Simulation summary

DFT (PBEsol) run on Y2OH4 in R-3m, #166 finished: electron effective mass m* = 0.84 m0
r2SCAN+D3(BJ) run on Lu8Si5C in I-4, #82 finished: density of states N(E) averaged over approximately E_F ± 0.4 eV = 0.307 states/eV per atom
MACE-MPA-0 (machine-learned potential) run on LuAl3O6 in R3, #146 finished: C44 = 98.54 GPa, ω_max(Γ) of the simulation cell = 712.9 cm-1, Poisson's ratio ν_H in the Hill approximation = 0.276, longitudinal wave speed c_L in a polycrystal = 7.389 km s⁻¹, v_t (polycrystal) = 4.109 km s⁻¹, elastic-constant Debye temperature T_D = 637.7 K
SOGGA11 run on Ga5Al2As4Sb3 in R3m, #160 finished: calculated VBM–CBM gap = 0.00 eV
r2SCAN meta-GGA run on Zr3Ta2AlC2 in P3m1, #156 finished: volume per atom = 16.6 A^3/atom
DFT (PBEsol) run on AcAgOS in P4/nmm, #129 finished: volume per atom = 19.2 A^3/atom
DFT-LDA run on Mg2CdTeO6 in R3, #146 finished: calculated minimum direct energy gap = 2.138 eV
r2SCAN meta-GGA run on NbN in I41md, #109 finished: calculated VBM–CBM gap = 0.50 eV; vs experiment: NbN (δ, cubic, Fm-3m): band gap 0 eV (a metal, no gap)
r2SCAN meta-GGA run on Ta3NbN2 in P3m1 finished: calculated VBM–CBM gap = 0.00 eV
DFT (PBEsol) run on monoclinic V6C5 in C2/m, #12 finished: ΔE_f = -0.65 eV per atom
vdW-DF2 run on Sc4AsSe3 in Cmmm, #65 finished: elastic-constant Debye temperature T_D = 349.6 K
HSE06 hybrid DFT run on Ru2Ti2CN in Pm, #6 (remark: doubtful: it includes the strain energy of another functional's geometry) finished: ΔE_f = -0.63 eV per atom
HSE06 hybrid DFT run on monoclinic WO3 in P21/c, #14, uniaxial [010] strain of +3% (remark: doubtful: the cells may differ in a second way, such as a distortion that only some of them made, so their differences needn't come from the stated change) finished: calculated minimum direct energy gap = 2.814 eV, E_strained − E_unstrained = -1.189 meV per atom, axial stress under uniaxial loading (tensile positive) = 1.380 GPa; vs experiment: unstrained WO3 (P21/c): smallest direct gap 3.5 eV (direct optical gap, photoelectrochemical)
PET-OMat-S+D3(BJ) (machine-learned potential) run on AgCuAl2Te4 in I-42m, #121 finished: volume per atom = 28.4 A^3/atom
DFT (PBEsol) run on WRu4Al3 in P4/mmm, #123 (remark: without LO-TO splitting) finished: maximum zone-center phonon frequency (no LO-TO splitting) = 369 cm-1
BEEF-vdW run on SrLuAgSe3 in Cmcm, #63 finished: ΔE_f = -1.46 eV per atom
AM05 run on LiSr2AgP2 in P-6m2, #187 finished: electron effective mass m* = 0.40 m0
rev-vdW-DF2 run on Sr2Ir in Fm-3m, #225 (remark: doubtful: the average over energy may be far from the value at the Fermi level itself, and can even change the other way) finished: density of states N(E) averaged over approximately E_F ± 0.2 eV = 0.889 states/eV per atom
DFT (PBEsol) run on ordered In0.5Al0.5P0.5Sb0.5 in Pmm2, #25, at 0.5 GPa (remark: without LO-TO splitting) finished: maximum zone-center phonon frequency (no LO-TO splitting) = 372 cm-1
r2SCANh run on InSb2O4Br in P4/mmm, #123 finished: volume per atom = 15.7 A^3/atom
SCAN+rVV10 run on MgPdGa in I4mm, #107 finished: density of states N(E) averaged over approximately E_F ± 0.2 eV = 0.270 states/eV per atom, Fermi velocity averaged over the Fermi surface = 8.940 10⁵ m/s
r2SCAN meta-GGA run on InScMo2O8 in P-3m1, on the lattice of InAlMo2O8 (remark: without LO-TO splitting) finished: maximum zone-center phonon frequency (no LO-TO splitting) = 1036 cm-1
DFT (PBEsol) run on ordered SrGaAlTe0.5S3.5 in Cm, #8, uniaxial [100] strain of -1.2% finished: E_strained − E_unstrained = 0.539 meV per atom, axial stress under uniaxial loading (tensile positive) = -0.605 GPa
optB88-vdW run on ordered Ba0.5Ca0.5Au2Si2 in Cmmm, #65 (remark: doubtful: it includes the strain energy of another functional's geometry) finished: ΔE_f = -0.43 eV per atom